DFT results

LAK run on BeZn2Cu3 in P-3m1, No. 164 (remark: doubtful: it includes the strain energy of another functional's geometry) finished: energy of mixing from BeCu and ZnCu in the Pm-3m structure = 55.24 meV/atom
LAK run on Be2ZnCu3 in P-3m1 (remark: doubtful: it includes the strain energy of another functional's geometry) finished: energy of mixing from BeCu and ZnCu in the Pm-3m structure = 55.78 meV/atom